Calculated properties

180° domain wall on (11-20) in wurtzite-type ZnO containing an O vacancy, armchair inversion domain boundary, supercell charge 0, wall cross-section 116 Å² per defect, wall advancing without bending | HSE06 on r2SCAN+rVV10 geometries (remark: not checked against measurements) | activation energy for the domain wall to step through the defect (easier direction) 0.957 eV | energy barrier for the domain wall to step through the defect in the harder direction 0.959 eV | E_a for domain-wall motion past the defect (overall, easy direction) 1.077 eV | largest overall uphill energy for the domain wall to get past the defect, harder of the two directions 1.078 eV | barrier to domain-wall motion in the defect-free reference, same wall area 0.965 eV